Calculated properties

1T-TaS2 [P-3m1], chromium dopant on a tantalum site, 1 in 9
functional: r²SCAN
electronic density of states near the Fermi level (within about 0.4 eV): 0.411 states/eV per atom
spin polarisation near the Fermi level: -4.11 %
total magnetic moment per cell: 2.51 Bohr magnetons
largest single-site spin moment (m_max): 2.628 Bohr magnetons

IrRh5Pt4 [P4/mmm], silver dopant on a rhodium site (site 2 of 3), 10% Ag
functional: r²SCAN
electronic density of states near the Fermi level (within about 0.4 eV): 1.346 states/eV per atom

Mg11YCu [C2/m]
functional: r²SCAN
unit-cell edge length a: 5.728 angstrom
b lattice parameter: 14.18 angstrom
lattice constant c: 7.600 angstrom
conventional unit cell angle β: 110.9 °

Rb3Bi, (110)-cut slab, about 10 Å thick
functional: HSE06
ionization energy: 2.78 eV

Zr8Cu [I4/mmm], (001) surface, 8.4 Å film
functional: PBEsol
vacuum work function: 3.67 eV

KAg2SbSe4 [I-42m], (100) surface, 7.0 Å film
functional: r²SCAN+D4
CBM depth below vacuum: 3.91 eV

Ba2LiAgCu2As4 [P-4m2]
functional: SevenNet-0 (machine-learned potential)
mixing energy relative to BaAgCuAs2 and BaLiCuAs2 in the P4/nmm structure: -5.486 meV per atom

LiLuTe2(11-20) slab [P-3m1], 6.3 Å film
functional: r²SCAN
CBM depth below vacuum: 3.68 eV